{"formula": "Sr₂BiTaO₆", "sg": "C2/m", "xc": "MACE-MPA-0+D3(BJ) (machine-learned potential)", "remark": "without LO-TO splitting", "highest Γ-point phonon frequency [cm-1]": 721}
{"formula": "Sc₄GeAsTe₂", "sg": "P2/m", "xc": "HSE06", "remark": "without LO-TO splitting", "highest Γ-point phonon frequency [cm-1]": 261}
{"formula": "C₄H₁₆Cl₄FeN₂", "sg": "P2₁/c", "xc": "r²SCAN+D3(BJ)", "remark": "without LO-TO splitting", "highest Γ-point phonon frequency [cm-1]": 3375}
{"formula": "Zr₂MnIr₂RhAl₂", "sg": "P4̄m2", "xc": "HSE06", "remark": "without LO-TO splitting", "highest Γ-point phonon frequency [cm-1]": 371}
{"formula": "Co₈Ru", "sg": "I4/mmm", "xc": "PBEsol", "remark": "without LO-TO splitting", "highest Γ-point phonon frequency [cm-1]": 274}
{"formula": "Au4Ag2Li3", "sg": "C2/m", "xc": "PET-OMat-S (machine-learned potential)", "remark": "without LO-TO splitting", "highest Γ-point phonon frequency [cm-1]": 322}
{"formula": "Fe₅MnSi₂", "sg": "P4̄m2", "xc": "SevenNet-l3i5 (machine-learned potential)", "remark": "without LO-TO splitting", "highest Γ-point phonon frequency [cm-1]": 357}
{"formula": "NbCo₂Al", "sg": "P4/mmm", "xc": "PET-OMat-S (machine-learned potential)", "remark": "without LO-TO splitting", "highest Γ-point phonon frequency [cm-1]": 335}
{"formula": "InAl₅P₂As₄", "sg": "P3m1", "xc": "GFN1-xTB (tight binding)", "remark": "without LO-TO splitting", "highest Γ-point phonon frequency [cm-1]": 435}
{"formula": "urea phase IV (CH₄N₂O)", "case": "under 0.5 GPa", "xc": "HSE06+D3(BJ)", "remark": "without LO-TO splitting", "highest Γ-point phonon frequency [cm-1]": 3645}
{"formula": "Cs₃Ag₂I", "sg": "P4/mmm", "xc": "PBEsol", "remark": "without LO-TO splitting", "highest Γ-point phonon frequency [cm-1]": 72}
{"formula": "Co₃Mn₂Ru₂Ni", "sg": "P4̄m2", "xc": "PET-OMat-S (machine-learned potential)", "remark": "without LO-TO splitting", "highest Γ-point phonon frequency [cm-1]": 247}